According to r2SCAN, the O_i–C_Si center in alpha-quartz SiO2 in P3_221, no. 154 (in the q = 0 charge state) has a q_Bader(O) for one atom 0.7 Å from the defect center of -0.61 e, an average Bader charge of 2 O atoms 1.7 Å from the defect center of -1.39 e, a Bader charge of one O atom 1.8 Å from the defect center (lower value of the 2 types at that distance) of -1.38 e, a net Bader charge of one oxygen atom located 1.8 Å from the center of the defect, for the higher-valued of 2 kinds of site there of -0.79 e, a q_Bader(Si) for one atom 2.6 Å from the defect center of 3.23 e and a q_Bader(Si) for one atom 3.0 Å from the defect center of 3.21 e.